First-principles data

* PtIrYSi2(100) surface [P4/nmm], film thickness 10.2 Å: HSE12 (remark: doubtful) electron work function 4.50 eV
* V2Se3, neutral vacant Se site (site 1 of 3) in a sheet, cell size N_atoms = 30: r²SCAN+SOC electron work function 5.19 eV
* Ag8Pt(001) surface [I4/mmm], film thickness 6.0 Å: hybrid DFT (HSE06) electron work function 4.28 eV
* Ca6AgGa5 [Cmmm], (010) surface, 7.7 Å film: hybrid DFT (HSE06) electron work function 3.47 eV